Calculated properties

When a Fm-3m vanadium nitride (100)/Fd-3m silicon(100) junction is calculated with r2SCAN+rVV10, the closest atomic contact across the interface is 1.79 Å and the interfacial dipole shift is -1.09 eV. We ran r2SCAN+rVV10 on a F-43m TiPtGe(100)/F-43m indium phosphide (100) junction, lattice match 2 and found that its closest atomic contact across the interface is 2.47 Å and its interfacial dipole shift is -1.75 eV. We ran r2SCAN+rVV10 on a P4/mmm CoPt(101)/Fd-3m LaNi₂(111) junction and found that its closest atomic contact across the interface is 2.57 Å and its CPD is 1.87 eV. We ran r2SCAN+rVV10 on a Fm-3m silver(100)/I4₁/a barium molybdate (001) junction and found that its closest atomic contact across the interface is 2.48 Å and its interfacial dipole shift is 0.733 eV.